| Formula | Symmetry | Case | Method | Remark | Result |
|---|---|---|---|---|---|
| Ga2Cd2S5 | P-3m1 | - | BEEF-vdW | - | calculated Eg^dir 0.389 eV |
| GaW2C | R3m | - | MACE-MPA-0 (machine-learned potential) | - | Voigt–Reuss–Hill shear modulus 82.19 GPa; polycrystalline Young's modulus (Hill) 217.1 GPa; C11 307.5 GPa; C12 131.9 GPa; C13 165.7 GPa; C33 271.7 GPa |
| Fe2Pb2OS2F2 | I4/mmm | -3% biaxial strain in the (001) plane, other dimensions held | HISS | - | net spin moment 0.89 Bohr magnetons per atom |
| KInP2S6 | Imm2 | - | MS2 | doubtful: it includes the strain energy of another functional's geometry | ΔEf -0.50 eV atom⁻¹ |